Simulation summary

An In atom (neighbours O at 2.08, 2.18, 2.23, 2.28 and 2.33 Å; nearest metal Zn at 3.03 Å; 2.13 Å from the defect) with the most spin in its sphere at an O vacancy (charge +1; the missing O was bonded to 2 In and 2 Zn; nearest metals Zn at 1.9 Å, In at 2.1 Å, In at 2.4 Å, Ga at 3.0 Å and Zn at 3.4 Å) in amorphous InGaZnO₄ was studied in DFT-r2SCAN (remark: not checked against measurements; a learned potential made the glass; it may ionize in a larger cell; this method's Ga and In couplings were 30 to 70% too small in two measured radicals; the isotropic part lacks core polarization; this form is never the stable one in HSE06), where its isotropic part of the ¹¹⁵In hyperfine tensor equals 1790 MHz, its ¹¹⁵In hyperfine coupling tensor principal component (smallest in magnitude) equals 1726 MHz, its middle eigenvalue of the In-115 hyperfine matrix (ordered by magnitude) equals 1730 MHz and its ¹¹⁵In HFCC (largest-magnitude principal component) equals 1913 MHz.